Ga4Bi3Sb (I4mm)
functional: LDA
formation energy from the elements: 0.1 eV/atom

LaAlO3 (I4/mcm, tetragonal)
functional: GGA-PBE
formation energy from the elements: -3.3 eV/atom
measured: LaAlO3 (perovskite, R-3c): formation enthalpy -1801.6 kJ/mol (298 K)

TeCrO6 (Pm, monoclinic), two-dimensional (2D) nanosheet, 1L
functional: GGA-PBE
remark: doubtful: it includes the strain energy of another functional's geometry
formation energy from the elements: -0.8 eV/atom

MgZnF4 (I41md)
functional: PET-MAD-S 1.6+D3(BJ) (machine-learned potential)
formation energy from the elements: -3.2 eV/atom

Hf2Ti2NbC5 (Imm2, orthorhombic)
functional: GGA-PBEsol
formation energy from the elements: -0.9 eV/atom

Ni3Sn2Sb2 (C2/m, monoclinic)
functional: MACE-MPA-0 (machine-learned potential)
formation energy from the elements: -0.2 eV/atom

Al4PAs2Sb (R3m, rhombohedral)
functional: GGA-PBE
formation energy from the elements: -0.4 eV/atom

PtPdS4 (P2/m, monoclinic)
functional: PBE+D3(BJ)
formation energy from the elements: -0.4 eV/atom

Be3ZnO4 (Amm2)
functional: LDA
remark: doubtful: it includes the strain energy of another functional's geometry
formation energy from the elements: -2.6 eV/atom

Si2GeP4 (P21/m, monoclinic)
functional: GGA-PBE
formation energy from the elements: 0.1 eV/atom

TiSnGeSiO8 (P1, triclinic)
functional: GGA-PBEsol
formation energy from the elements: -2.2 eV/atom

monoclinic CoGe
functional: SevenNet-0 (machine-learned potential)
formation energy from the elements: -0.3 eV/atom